DFT results

## SiC (silicon carbide) in P-6m2
LDA results
lowest optical phonon at the zone centre (negative if imaginary): 71.56 cm⁻¹

## CdI2-type palladium ditelluride, (0001)-plane biaxial strain: -2%
MACE-MPA-0 (machine-learned potential) results
lowest optical phonon at the zone centre (negative if imaginary): 71.52 cm⁻¹

## InTlAsBr in Fmmm
PET-OMat-S (machine-learned potential) results
lowest optical phonon at the zone centre (negative if imaginary): 13.46 cm⁻¹

## CdZnSe2 in R3m, +4.5% biaxial strain in the (0001) plane
Stillinger-Weber (force field) results
lowest optical phonon at the zone centre (negative if imaginary): 68.75 cm⁻¹

## 2H-tungsten disulfide
GFN1-xTB (tight binding) results
remark: doubtful: it relaxed to a cell whose proportions differ from the given one's by over 8%
lowest optical phonon at the zone centre (negative if imaginary): 23.63 cm⁻¹

## CsTlTiCl6 in P3m1
GGA-PBEsol results
lowest optical phonon at the zone centre (negative if imaginary): 21.29 cm⁻¹
mean electronic relative permittivity: 3.947
long-wavelength refractive index (mean over directions): 1.987

## ordered In0.5Al0.5Sb in I-42d
PET-MAD-S 1.6+D3(BJ) (machine-learned potential) results
lowest optical phonon at the zone centre (negative if imaginary): 45.28 cm⁻¹

## 3R-molybdenum disulfide, sheared by +1.5% between the [0001] and [11-20] axes
SevenNet-l3i5+D3(BJ) (machine-learned potential) results
lowest optical phonon at the zone centre (negative if imaginary): 248.3 cm⁻¹